With DFT (r2SCAN), we obtain for ZrSiS (P4/nmm) a magnetic moment of 0.00 μB per atom.

With r²SCAN+rVV10, we obtain for orthorhombic cesium copper hafnium telluride (CsCuHfTe<sub>3</sub>) (Cmcm, #63) a magnetic moment of 0.00 μB per atom.

Calculations on Sc2MgHf (P-6m2) with DFT (r2SCAN) (remark: the magnetic order is undecided) yield a magnetic moment of 0.00 μB per atom.

Calculations on orthorhombic MgIn<sub>2</sub>GeN<sub>4</sub> (Pmn2<sub>1</sub>, #31) with DFT (r2SCAN) yield a magnetic moment of 0.00 μB per atom.

With DFT (r2SCAN), we obtain for rhombohedral Co-In-Sn compound Co<sub>4</sub>In<sub>3</sub>Sn (R-3m, #166) a magnetic moment of 0.41 μB per atom.

Calculations on monoclinic gallium oxide (Ga<sub>2</sub>O<sub>3</sub>) (Cc, #9) with r²SCAN+rVV10 yield a magnetic moment of 0.00 μB per atom.

With r²SCANh, we obtain for Ca7Cu16CrS16 (C2/m) a magnetic moment of 0.10 μB per atom.

Calculations on tetragonal Er-Ir-In compound Er<sub>2</sub>Ir<sub>2</sub>In (P4/mbm, #127) with DFT (r2SCAN) (remark: 4f moments left out) yield a magnetic moment of 0.00 μB per atom.

Calculations on rhombohedral F6InSc (#148) with DFT (r2SCAN) yield a magnetic moment of 0.00 μB per atom.

With DFT (r2SCAN), we obtain for orthorhombic Nb-Ni-Ga compound Nb<sub>3</sub>Ni<sub>3</sub>Ga<sub>2</sub> (Cmcm, #63) a magnetic moment of 0.00 μB per atom.

With r²SCAN+rVV10, we obtain for CrTeCl (P3m1) (remark: the magnetic order is undecided) a magnetic moment of 1.00 μB per atom.

With DFT (r2SCAN), we obtain for monoclinic niobium telluride (Nb<sub>2</sub>Te<sub>3</sub>) (C2/m, #12) (remark: the magnetic order is undecided) a magnetic moment of 0.02 μB per atom.

Calculations on orthorhombic Y<sub>6</sub>SbS<sub>4</sub> (Cmcm, #63) with r²SCAN+rVV10 yield a magnetic moment of 0.00 μB per atom.

With DFT (r2SCAN), we obtain for triclinic scandium titanium nitride (ScTi<sub>9</sub>N<sub>9</sub>) (P-1, #2) a magnetic moment of 0.00 μB per atom.

Calculations on cubic yttrium aluminum phosphide (YAl<sub>26</sub>P<sub>27</sub>) (F-43m, #216) with B3LYP yield a magnetic moment of 0.00 μB per atom.

Calculations on orthorhombic lanthanum scandium silicide (LaScSi<sub>3</sub>) (Cmcm, #63) with r²SCAN+rVV10 yield a magnetic moment of 0.00 μB per atom.

With DFT (r2SCAN), we obtain for hexagonal niobium platinum oxide (Nb<sub>5</sub>Pt<sub>3</sub>O) (P6<sub>3</sub>/mcm, #193) a magnetic moment of 0.00 μB per atom.

With DFT (r2SCAN), we obtain for Co3Ga2 (P4/mmm) (remark: the magnetic order is undecided) a magnetic moment of 0.49 μB per atom.

Calculations on tetragonal Ba-Pt-Al compound BaPtAl<sub>6</sub> (P4/mmm, #123) with DFT (r2SCAN) yield a magnetic moment of 0.00 μB per atom.

Calculations on orthorhombic Ta-V-W compound Ta<sub>24</sub>VW<sub>7</sub> (Fmmm, #69) with DFT (r2SCAN) (remark: the magnetic order is undecided) yield a magnetic moment of 0.04 μB per atom.

Calculations on monoclinic tantalum vanadium silicide (TaVSi<sub>4</sub>) (P2, #3) with DFT (r2SCAN) yield a magnetic moment of 0.00 μB per atom.

Calculations on BiInTe3 (P21/m) with r²SCAN+rVV10 yield a magnetic moment of 0.00 μB per atom.

With DFT (r2SCAN), we obtain for orthorhombic Mg-Pd-Ga compound Mg<sub>4</sub>PdGa<sub>3</sub> (Pmm2, #25) a magnetic moment of 0.00 μB per atom.

Calculations on cubic calcium lead telluride (CaPb<sub>3</sub>Te<sub>4</sub>) (Pm-3m, #221) with DFT (r2SCAN) yield a magnetic moment of 0.00 μB per atom.

With DFT (r2SCAN), we obtain for NiAs-type PtBi a magnetic moment of 0.00 μB per atom.

With r²SCAN+rVV10, we obtain for Nb3Te4S2 (C2/m) a magnetic moment of 0.00 μB per atom.

With r²SCAN+rVV10, we obtain for hexagonal Au-Pb compound Au<sub>5</sub>Pb (P-62m, #189) a magnetic moment of 0.00 μB per atom.

Calculations on orthorhombic La-Ni-Rh compound La<sub>2</sub>NiRh<sub>2</sub> (Cmce, #64) with DFT (r2SCAN) yield a magnetic moment of 0.00 μB per atom.

Calculations on rhombohedral calcium yttrium indium oxide (Ca<sub>8</sub>YIn<sub>15</sub>O<sub>32</sub>) (R-3m, #166) with r²SCANh yield a magnetic moment of 0.00 μB per atom.

Calculations on Bi3OsTa12O36 (Cm) with DFT (r2SCAN) (remark: the magnetic order is undecided) yield a magnetic moment of 0.10 μB per atom.

With r²SCAN+rVV10, we obtain for orthorhombic CNSF<sub>5</sub> (Pnma, #62) a magnetic moment of 0.00 μB per atom.

With DFT (r2SCAN), we obtain for VNi2Pt (I4/mmm) a magnetic moment of 0.00 μB per atom.